Within r2SCAN on HSE06 geometries, a gold–selenium defect pair (Au_Si–Se_Si) in diamond cubic silicon (space group Fd-3m) (charge +1, spin 1, about C3v symmetry, nucleus: Si with 4 Si at 2.34 to 2.36 Å, 3.86 Å from the atom with the most spin, mean of 6 alike) (remark: the ground state is unsure; the isotropic part lacks core polarization) is found to have an isotropic part of the ²⁹Si hyperfine tensor of -9.58 MHz and a ²⁹Si anisotropic HFCC A_aniso (A∥ = A_iso + 2A_aniso) of -2.09 MHz. Within HSE06, a magnesium-on-silicon substitution complexed with a vanadium-on-silicon substitution in 4H-silicon carbide (4H polytype, charge +1, spin 1, on the hexagonal site of Si and the quasi-cubic site of Si, about Cs symmetry, nucleus: Si with 4 C at 1.85 to 1.88 Å, 1.85 Å from the atom with the most spin, mean of 2 alike) (remark: the isotropic part lacks core polarization) is found to have an isotropic part of the ²⁹Si hyperfine tensor of 12.7 MHz and a ²⁹Si anisotropic HFCC A_aniso (A∥ = A_iso + 2A_aniso) of -0.44 MHz.